Simulation summary

r²SCAN+rVV10 predicts that the reaction HfCl4 → HfCl3* + Cl* at a full inhibitor layer of pivalic acid (bound by tBuCOOH + OH* → C5H9O2* + H2O; 3.3 per nm²) on non-crystalline HfO$_{2}$ with 6.7 surface OH groups per square nanometer (1.19 nm² cell) (remark: one patch of a glass that a learned potential made) has a reacting Hf-O distance at the transition state of 1.99 Å, a shorter reacting Cl-Hf distance at the transition state of 2.69 Å and a reacting Cl-Hf distance at the transition state (longer of two) of 3.49 Å.

r²SCAN+rVV10 predicts that the reaction [C2H3O2]* + HfCp2Me2 → Me* + [C2H3O2]Hf(C5H5)2Me* (HfCp2Me2 = bis(cyclopentadienyl)dimethylhafnium) at a full inhibitor layer of acetic acid (bound by AcOH → C2H3O2* + ½ H2; 7.6 per nm²), less one molecule per cell, on pristine Ru(0001) (1.57 nm² cell) (remark: an unconfirmed saddle) has a reacting Hf-O distance at the transition state of 2.14 Å, a reacting Hf-C distance at the transition state of 2.89 Å and a reacting C-Ru distance at the transition state of 3.29 Å.